Calculated properties

With r²SCAN, we obtain for MgCuAl2 [Cmcm] a density of states N(E) averaged over approximately E_F ± 0.4 eV of 0.254 states/eV per atom.
With GGA-PBE, we obtain for a neutral Mo vacancy defect in ordered Hf0.5Zr0.5Mo2 [F-43m, no. 216] (pure-element reservoirs, 24-atom supercell) (remark: doubtful: it includes the strain energy of another functional's geometry) a defect formation enthalpy ΔH_f of 2.85 eV.
Calculations on Al6P3Sb2As [C2, no. 5] with GGA-PBE (remark: doubtful) yield an average electronic part of the relative permittivity of 9.885.
Calculations on MoTi3CN [Imm2, no. 44] with PET-OMat-S (machine-learned potential) (remark: without LO-TO splitting) yield a highest optical phonon frequency at Γ of 684 1/cm.
Calculations on the SnPdAg2 (100) surface [Pmmn, no. 59] (film 4.6 angstroms in thickness) with GGA-PBE yield an E_vac − E_F of 4.29 eV.
Calculations on Pt2ZnNi3 [C2/m, no. 12] with PET-OMat-S (machine-learned potential) yield a Debye temperature (elastic) of 320.9 K.
With PBE+D3(BJ), we obtain for In6Te3Se2S [Cm, no. 8] an E_form of -0.37 eV/atom.
With GGA-PBEsol, we obtain for YNaSe2 [R-3m, no. 166] a static dielectric constant of 14.1.